Computed values

L21 TiMn2Al(110) surface, 6.2 Å thick film | PBEsol+DMFT | largest lasting moment of a d shell in the paramagnet: 2.856 μB | largest instantaneous moment of a d shell: 3.189 μB
MnCo2Ge (Fm-3m) | PBEsol+DMFT | largest lasting moment of a d shell in the paramagnet: 3.368 μB | largest instantaneous moment of a d shell: 3.553 μB
CaTi2Ga4 (I4/mmm) | PBEsol+DMFT | largest lasting moment of a d shell in the paramagnet: 0.336 μB | largest instantaneous moment of a d shell: 1.676 μB | mass enhancement of the quasiparticles: 1.220
NbFeS5 (P21/m), isolated sheet, layer number N = 1 | PBEsol+DMFT | largest lasting moment of a d shell in the paramagnet: 1.177 μB | largest instantaneous moment of a d shell: 1.961 μB | mass enhancement of the quasiparticles: 2.259
MnGa12 (Im-3), (001) surface, 7.5 Å film | PBEsol+DMFT | largest lasting moment of a d shell in the paramagnet: 2.216 μB | largest instantaneous moment of a d shell: 2.810 μB
TaNbC (P3m1), V substituting for Nb, 25% V | PBEsol+DMFT | largest lasting moment of a d shell in the paramagnet: 0.117 μB | largest instantaneous moment of a d shell: 1.792 μB
Co4Ni5 (I4/mmm) | PBEsol+DMFT | largest lasting moment of a d shell in the paramagnet: 1.059 μB | largest instantaneous moment of a d shell: 1.688 μB | mass enhancement of the quasiparticles: 2.535
WIrRh3Ni3 (P-4m2) | PBEsol+DMFT | largest lasting moment of a d shell in the paramagnet: 0.190 μB | largest instantaneous moment of a d shell: 1.262 μB | mass enhancement of the quasiparticles: 1.313
V3S2 (I4/mmm), isolated sheet, layer number N = 1 | PBEsol+DMFT | largest lasting moment of a d shell in the paramagnet: 0.181 μB | largest instantaneous moment of a d shell: 1.852 μB | mass enhancement of the quasiparticles: 1.266
Fe4Pt3Ni7 (P4/mmm) | PBEsol+DMFT | largest lasting moment of a d shell in the paramagnet: 2.406 μB | largest instantaneous moment of a d shell: 2.696 μB
V2Ti2O7 (P-1), (010) surface, 5.0 Å film | PBEsol+DMFT | largest lasting moment of a d shell in the paramagnet: 1.946 μB | largest instantaneous moment of a d shell: 2.179 μB
orthorhombic ZnSiN2 (Pna21), Fe substituting for Si, 1 in 8 | PBEsol+DMFT | largest lasting moment of a d shell in the paramagnet: 3.800 μB | largest instantaneous moment of a d shell: 3.933 μB
CaCr2Se4 (P2/m) | PBEsol+DMFT | largest lasting moment of a d shell in the paramagnet: 3.300 μB | largest instantaneous moment of a d shell: 3.500 μB
MoIrCo2 (P4/mmm) | PBEsol+DMFT | largest lasting moment of a d shell in the paramagnet: 0.301 μB | largest instantaneous moment of a d shell: 1.755 μB
Ir2CoNi (I4/mmm), Zn substituting for Ni, 1 in 8 | PBEsol+DMFT | largest lasting moment of a d shell in the paramagnet: 0.490 μB | largest instantaneous moment of a d shell: 1.565 μB
YNb3Fe8 (P3m1), neutral iron monovacancy (V_Fe) (next to 6 Fe, 3 Nb and 3 Y), 36-site supercell | PBEsol+DMFT | largest lasting moment of a d shell in the paramagnet: 1.205 μB | largest instantaneous moment of a d shell: 2.154 μB
orthorhombic Cu2GeSe3, cobalt dopant on a copper site (Co_Cu), x_Co = 25% | PBEsol+DMFT | largest lasting moment of a d shell in the paramagnet: 1.862 μB | largest instantaneous moment of a d shell: 1.981 μB
FeIr3 (P4/mmm), antimony dopant on an iridium site (Sb_Ir) (site 2 of 2), 1 in every 24 substituted | PBEsol+DMFT | largest lasting moment of a d shell in the paramagnet: 0.978 μB | largest instantaneous moment of a d shell: 2.103 μB
NiAl2O4 (I41/amd), carbon dopant on a nickel site (C_Ni), 1 in every 4 substituted | PBEsol+DMFT | largest lasting moment of a d shell in the paramagnet: 1.920 μB | largest instantaneous moment of a d shell: 1.944 μB
CrCuAl(001) surface (P4/nmm), 8.4 Å thick film | PBEsol+DMFT | largest lasting moment of a d shell in the paramagnet: 0.282 μB | largest instantaneous moment of a d shell: 1.973 μB | mass enhancement of the quasiparticles: 1.275
MnFe2Al3 (P4/mmm), (101) surface, 10.8 Å film | PBEsol+DMFT | largest lasting moment of a d shell in the paramagnet: 2.678 μB | largest instantaneous moment of a d shell: 3.037 μB
Ti2HgBr4 (C2/m), neutral Br vacancy (site 2 of 2), 28-atom cell | PBEsol+DMFT | largest lasting moment of a d shell in the paramagnet: 0.353 μB | largest instantaneous moment of a d shell: 1.621 μB
Mn5Al8 (R3m), germanium dopant on an aluminum site (Ge_Al) (next to 9 Al and 3 Mn), 1 in every 16 substituted | PBEsol+DMFT | largest lasting moment of a d shell in the paramagnet: 0.809 μB | largest instantaneous moment of a d shell: 2.115 μB
Co3PtPd2, slab model of the (100) surface, film thickness ~11 Å, plane indexed on the ordered lattice, Ir replacing the outermost Pd atoms | PBEsol+DMFT | largest lasting moment of a d shell in the paramagnet: 1.556 μB | largest instantaneous moment of a d shell: 1.877 μB | mass enhancement of the quasiparticles: 3.828
In2S3 (R-3c), palladium dopant on an indium site (Pd_In), x_Pd = 6.25% | PBEsol+DMFT | largest lasting moment of a d shell in the paramagnet: 0.352 μB | largest instantaneous moment of a d shell: 0.954 μB
TiVO4 (Pca21) | PBEsol+DMFT | largest lasting moment of a d shell in the paramagnet: 0.940 μB | largest instantaneous moment of a d shell: 1.543 μB
Ag2NiGaF8(010) surface (Cmmm), 7.4 Å thick film | PBEsol+DMFT | largest lasting moment of a d shell in the paramagnet: 1.900 μB | largest instantaneous moment of a d shell: 1.926 μB
Ti4MoC4N (R-3m), tungsten dopant on a molybdenum site (W_Mo), 1 in every 4 substituted | PBEsol+DMFT | largest lasting moment of a d shell in the paramagnet: 0.082 μB | largest instantaneous moment of a d shell: 1.727 μB
La4CoBi2 (I4/mmm) | PBEsol+DMFT | largest lasting moment of a d shell in the paramagnet: 0.038 μB | largest instantaneous moment of a d shell: 1.389 μB | mass enhancement of the quasiparticles: 1.028
TaMnPt2(100) surface (I4/mmm), 3.9 Å thick film | PBEsol+DMFT | largest lasting moment of a d shell in the paramagnet: 3.955 μB | largest instantaneous moment of a d shell: 4.037 μB
VS2N3Br2 (P-1), neutral xenon interstitial (Xe_i), 32-site supercell | PBEsol+DMFT | largest lasting moment of a d shell in the paramagnet: 0.045 μB | largest instantaneous moment of a d shell: 1.615 μB
cubic perovskite SrFeO3 | PBEsol+DMFT | largest lasting moment of a d shell in the paramagnet: 3.702 μB | largest instantaneous moment of a d shell: 3.869 μB